Computed values

- Pt₄S₃Se₃Te₂ [P1], vanadium incorporated on the Pt sublattice (next to 5 S and 1 Se), 1 in 8: r²SCAN (remark: doubtful: it includes the strain energy of another functional's geometry) substitutional energy -1.3 eV
- Gd₂OS₂ [P2₁/c], (010) facet, 10.4 Å film: r²SCAN net magnetization 2.8 μB per atom
- Al₂B₃GaN₆ [P31m]: GGA-PBEsol Vickers hardness HV from an empirical formula 21.46 GPa, longitudinal sound velocity vl (polycrystalline) 10.49 km s⁻¹, transverse wave speed cT in a polycrystalline solid 5.963 km s⁻¹, Debye temperature derived from elastic moduli 974.2 K
- lead(II) selenide [P6₃/mmc], (112̄0) facet, 8.4 Å film: BLYP E_vac − E_VBM 4.3 eV
- Mo₂Nb₃TaW₆ [Immm]: SCAN+rVV10 density of states N(E) averaged over approximately EF ± 0.4 eV 0.446 states/eV per atom, alloy formation enthalpy from the Immm parent compounds NbW₂Mo and NbW₂Ta -7.102 meV atom⁻¹
- Al₃Ti₄ [P6₃/m], (0001) facet, 9.0 Å film: SG4 electron work function 4.3 eV
- Ga₂PdPt₃Y₂ [P3m1]: LDA density of states N(E) averaged over approximately EF ± 0.4 eV 0.483 states/eV per atom
- LiNbO3-type ZnTiO3 [R3c], Ge substituting for Ti, 1 in 8: HSE calculated widest gap in the density of states around EF 4.375 eV, calculated occupied-unoccupied gap 4.375 eV; vs experiment: undoped ZnTiO3 (R-3): band gap 3.1 eV
- AsLiRb₂ [Cmcm]: GGA-PBEsol (remark: doubtful) average high-frequency dielectric constant 6.604, directionally averaged long-wavelength refractive index 2.570
- CuPd₂Zr [Pmmn], (001) facet, 9.7 Å film: LDA electron work function 4.1 eV
- A15 Mo3Ge [Pm-3n], W substituting for Mo, 4.17% W: r²SCAN+D3(BJ) density of states N(E) averaged over approximately EF ± 0.4 eV 0.473 states/eV per atom
- As₂HfMnO₈ [I4̄m2], neutral missing O atom (2-fold site), 36-atom cell: r²SCAN (remark: not the ground state; doubtful: a label or description may not fit the structure that was computed) average outward displacement of the defect's nearest neighbors -0.243 Å
- CdSnSCl2 [Cmcm], sheet, 1 layer: r²SCAN+rVV10 cleaving energy 0.4 J/m²
- Cd2ZnSe3 [P3m1], Ag substituting for Cd (site 2 of 2), 1 in 8: r²SCAN (remark: doubtful: the moment doesn't fit the electron count, so bands are partly filled on this k-mesh) total magnetization of the cell 0.557 Bohr magnetons, largest on-site spin moment 0.087 Bohr magnetons
- Ba₇OSb₄ [C2/m], (010) facet, 8.5 Å film: HLE16 electron affinity χ 2.3 eV
- CCrMo [P3m1]: GGA-PBEsol Debye temperature derived from elastic moduli 645.9 K
- As₂Ga₆NSb₃ [Pm]: HSE (remark: doubtful: it includes the strain energy of another functional's geometry) formation energy -0.1 eV per atom
- Ni3Pt5Si4 [I-42m]: GGA-PBEsol formation energy -0.7 eV per atom
- CdS₂Sn₂Te [Cmcm]: PET-OMat-S (machine-learned potential) (remark: doubtful: the cell and its end members may not have kept one structure) alloy formation enthalpy from the I4/mmm parent compounds Sn₂CdS₃ and Sn₂CdTe₃ 55.61 meV atom⁻¹
- Al₈GeIr₂ [C2/m]: r²SCAN+SOC (remark: doubtful: it includes the strain energy of another functional's geometry) formation energy -0.5 eV per atom
- Al₂AsGaIn₃P₃Sb₂ [R3]: r²SCAN formation energy -0.3 eV per atom
- Mg2Pd2In3 [C2/m]: GGA-PBEsol cell volume per atom 20 A^3/atom
- TiNb2Ga4 [I4/mmm], W substituting for Ti, 1 in 4: HSE12 density of states N(E) averaged over approximately EF ± 0.4 eV 0.310 states/eV per atom
- CdK₂P₂Rb₂ [R3̄m], (112̄0) facet, 8.7 Å film: r²SCAN+D3(BJ) calculated minimum direct band gap 0.622 eV